crystal; space group; case; method; calculated band gap [eV]; lab value
In₂AlAs₃; P3m1; -; r2SCAN+rVV10; 0.73; -
β-Si3N4; P63/m; +0.8% biaxial strain in the (0001) plane; HSE06; 5.92; unstrained Si3N4 (amorphous): band gap = 5.0 eV (approximate value)
Na₂Cu₂WO₆; C2/m; -; HSE06; 3.60; -
ScLuO3; R-3c; -; r2SCAN; 3.55; -